## orthorhombic VMoB2 (Amm2, no. 38)
DFT (LDA) results
density of states N(E) averaged over approximately EF ± 0.2 eV: 0.464 states/eV per atom
Fermi-surface average of vF: 4.467 10⁵ m/s

## hexagonal TiZr3SiGe (P-6m2, no. 187)
DFT-r2SCAN results
calculated bandgap energy: 0.00 eV

## Cr2NiCu (P4/mmm)
HSE03 results
calculated bandgap energy: 0.00 eV

## tetragonal CaLaSe2 (P4/mmm, no. 123)
DFT-HSE06 results
bulk modulus B0: 63 GPa

## monoclinic BaSbAs2 (C2/m, no. 12)
DFT-HSE06 results
calculated bandgap energy: 0.00 eV

## rhombohedral CsReCl6 (R-3m, no. 166)
TPSS results
remark: doubtful: it includes the strain energy of another functional's geometry
formation energy per atom: -0.98 eV atom⁻¹

## tetragonal Ti4N2O5 (I4cm, no. 108)
MACE-MPA-0 (machine-learned potential) results
stiffness matrix element C44: 66.14 GPa
polycrystalline Poisson's ratio ν (Hill average): 0.294
polycrystalline P-wave velocity: 8.404 km/s
transverse sound velocity vt of the polycrystalline aggregate: 4.542 km/s
Debye temperature from elastic constants: 701.0 K

## rhombohedral BaNi2Si (R3m, no. 160)
MACE-MPA-0 (machine-learned potential) results
mean atomic volume: 20.8 Å³ per atom